Computed values

Q: What does r2SCAN+rVV10 give for cubic TaIr₃(100) on cubic PtP₂(100) (remark: this method failed a lab check: work of separation)?
A: The ideal work of separation is 4.53 J/m².